Calculated properties

According to rev-vdW-DF2//r²SCAN+rVV10, HfCl4 adsorbed on a full inhibitor layer of benzenethiol (bound by PhSH → C6H5* + S* + ½ H2; 1.9 per nm²) on Ru (0001), bare (A = 1.57 nm² per cell) (remark: not checked against measurements; the inhibitors move aside, over an unknown barrier) has a molecular adsorption energy (negative if bound) of -0.43 eV. At the B2GP-PLYP-D3(BJ)//ωB97X-D3(BJ) level, the polar dissociation of an isolated MoSCl4 molecule to MoSCl3⁺ and Cl⁻ by electron impact (remark: not checked against measurements) shows a thermochemical threshold energy at 0 K of 6.81 eV. According to rev-vdW-DF2, substitutional Ti at the Ru site 4.2 Å below the Ru/Si-terminated (110) surface of CsCl-type RuSi (remark: this method missed its lab check on pure metals) has a substitution energy (Ti taken from solid Ti, Ru returned to solid Ru) of 0.90 eV. At the DFT-PBEsol level, sphalerite-type GaN with Sc occupying 37.5% of the cation sublattice (zero pressure, one Ga30Sc18N48 SQS) (remark: not checked against measurements) shows an energy relative to the wurtzite phase of 61.1 meV per formula unit. According to DFT-r2SCAN, the (-221) twin boundary in monoclinic HfO2 (remark: from thin grains and few k-points, so it can be tenths of an eV off; may depend on the cell's size) has a calculated band gap of 4.74 eV. At the r²SCAN+rVV10 level, Mo(C6H6)2 adsorbed on a full inhibitor layer of bis(dimethylamino)dimethylsilane (bound by SiMe2(NMe2)2 → SiC4H12N* + C2H6N*; 1.1 per nm²) on bare (100) face of TiN (A = 1.78 nm² per cell) (remark: its electronic state is in doubt) shows a shortest distance from the molecule's H to the surface's Ti of 3.09 Å, a height of the precursor's Mo above the undisturbed layer's top heavy atom of 2.8 Å and a net Bader charge of the adsorbed molecule of -0.01 e. According to TASK on r²SCAN geometries, Si-doped InGaZnO4 (R3m, 11.1% of Zn sites substituted, 1.4×10²¹ cm⁻³) (Ga/Zn layer-ordered crystal, periodic neutral dopants, pristine r2SCAN cell, no SOC) (remark: not checked against measurements) has a Fermi level above the conduction band edge (undoped host with as many electrons in jellium) of 1.814 eV. At the PBEsol ΔSCF on r²SCAN+rVV10 geometries level, a surface Al atom (bonded to 5 O; 1.5 Å below the adsorbate-free surface's top heavy atom) beside reacted CF2 (split into CF (on Al and O) and F (on Al)) on bare α-Al2O3(0001) (coverage 0.73 per nm²) (remark: its lab check passed, but had no case like this; its calibration, in a metal, may not carry over; other products may be lower) shows a core-level Al 2p3/2 binding energy (from the vacuum level of the adsorbate-free surface, calibrated to one measured line) of 78.82 eV. At the ωB97M(2) with measured sublimation enthalpies and rev-vdW-DF2's formation energy of the solid level, the reaction Cu(hfac)2(g) + 3 Al(CH3)3(g) → CuAl(s) + 2 Al(hfac)(CH3)2(g) + 5 CH3(g) (hfac: hexafluoroacetylacetonate) (remark: the same calculation in ωB97M-V missed its lab check) shows a reaction enthalpy at 298 K of 3.48 eV. At the G0W0 from r²SCAN + r²SCAN+rVV10 relaxation energies level, interstitial W in zinc blende gallium antimonide (remark: an unsure finite-size correction; a lower state may be missing; spin-orbit coupling matters here, and is left out; less sure for a partly filled d or f shell; not converged with the cell's size; not checked against measurements) shows a transition level above valence band (+1/0) of 0.53 eV. At the DFT-HSE06 level, a substitutional Fe impurity at the Si site in sinoite (disilicon dinitride oxide) (charge +1, spin 3/2, about C1 symmetry, nucleus: Si with 1 O at 1.61 Å and 3 N at 1.71 to 1.76 Å, 3.14 Å from the atom with the most spin) (remark: the ground state is unsure; the isotropic part lacks core polarization) shows an isotropic ²⁹Si hyperfine coupling a of -9.48 MHz and an axial ²⁹Si hyperfine coupling b (A∥ = a + 2b) of -0.78 MHz. According to DFT-HSE06, H_i near the a-HfO2/a-Al2O3 interface (0.3 Å from interface 2 in a-Al2O3, bonded to 1 O for q = +1 and to 2 Hf for q = -1) (remark: one site in one model; a metastable level; not converged with the cell's size; this method missed its lab check; includes rebonding) has a vertical level above valence band of amorphous HfO2 (charge 0 to -1) of 4.42 eV, a relaxation energy after the vertical transition (charge 0 to -1) of 3.07 eV, a vertical level above valence band of amorphous HfO2 (charge -1 to 0) of -0.04 eV, a relaxation energy after the vertical transition (charge -1 to 0) of 1.38 eV and a mass-weighted displacement ΔQ between the charge states (0/-1) of 16.0 amu^½ Å. According to r²SCAN+rVV10//rev-vdW-DF2, AlH(CH3)2 adsorbed on Al-terminated θ-CuAl2(001) precovered with 15.7 Al per nm² (in-plane cell area 1.46 nm²) (remark: the same calculation in rev-vdW-DF2 missed its lab check on clean surfaces) has an adsorption energy (negative if bound) of -1.61 eV and a change in adsorption energy from the clean surface (positive if weaker) of 0.11 eV. According to ωB97M-V//ωB97X-D3(BJ), the gas-phase dissociative ionization e⁻ + InCl3(NHMe2) → InCl3 + HNMe2⁺ + 2 e⁻ (remark: not checked against measurements) has a thermochemical threshold energy at 0 K of 9.70 eV. At the r²SCAN+rVV10 level, In on Cd's site in wurtzite CdSe in P63mc shows a Bader charge of the In atom (defect charge +1) of 1.19 e. According to rev-vdW-DF2, the reaction Ni(iPr-dad)* → Ni* + iPr-dad* on Al/Ni-terminated NiAl(110) (iPr-dad: 1,4-diisopropyl-1,4-diazabutadiene) (remark: this method missed its lab check; only an estimate, as no saddle converged) has an activation barrier from the adsorbed reactant of 0.49 eV.